First-principles data

m-hafnium dioxide, vacancy-carbon pair (v_{O}–C_{O}), charge +1, spin 1/2, on the O site with 4 Hf at a mean 2.20 Å and the O site with 3 Hf at a mean 2.08 Å, about C1 symmetry, nucleus: O with 4 Hf at 2.14 to 2.26 Å, 2.59 Å from the atom with the most spin
functional: r²SCAN on HSE06 geometries
remark: this charge is never the stable one
¹⁷O CQ: 0.87 MHz
spin density integrated over the atom's Voronoi cell: 0.065 electrons

α-quartz SiO2 (P3221), B on Si's site next to N on O's site, charge +1, spin 1/2, about C1 symmetry, nucleus: O with 1 B at 1.32 Å and 1 Si at 1.65 Å, 2.4 Å from the atom with the most spin
functional: r²SCAN on HSE06 geometries
¹⁷O CQ: -4.99 MHz
spin density integrated over the atom's Voronoi cell: 0.012 electrons